Computed values

| Crystal | System | Theory | Remark | Binding energy between defect and domain wall, E_b > 0 for attraction [eV] | abs(E_domain 1 − E_domain 2) of the defect [eV] |
|---|---|---|---|---|---|
| Lu dopant on the Hf site at the 180° (010) domain wall in orthorhombic Pca2_1 Hf0.5Zr0.5O2 | sign change of the tetragonal order parameter at a locally Pbca wall, polar sheets in register, layer-by-layer cation order along c, charge -1 defect at (x, y, z) = (0, 0, 0) of the nonpolar parent cell, one every 53 Å² of wall | LDA on r2SCAN+rVV10 geometries | not checked against measurements; uncorrected for its images' field, which can attract the wall | 0.030 | 0.001 |
| Fe in place of Ti paired with a vacancy of O at the 180° domain wall on (100) in tetragonal BaTiO3 | with a and b clamped to SrTiO3, charge +1, defect at (0.5, 0.5, 0.5) and (0.5, 0.5, 0) of the non-polar parent's cell, one defect per 65 Å² of wall | LDA on r2SCAN+rVV10 geometries | not checked against measurements; one structure has almost no gap; the spin state differs between the structures; the defect partly reverses its neighbours; uncorrected for its images' field, which can attract the wall | 0.022 | 0.052 |
| Si in place of Ga at the 180° domain wall on (11-20) in wurtzite GaN | the armchair inversion boundary, charge +1, one defect per 114 Å² of wall | HSE06 on r2SCAN+rVV10 geometries | not checked against measurements; uncorrected for its images' field, which can attract the wall | 0.136 | 0.000 |
| Nb dopant on the Hf site at the 180° (100) domain wall in orthorhombic Pca2_1 HfO2 | tetragonal mode flipped across the wall, polar layers aligned, charge state +1, fractional position (0, 0, 0) in the non-polar parent cell, 1 defect per 51 Å² of wall | HSE06 on r2SCAN+rVV10 geometries | not checked against measurements; uncorrected for its images' field, which can attract the wall | 0.098 | 0.002 |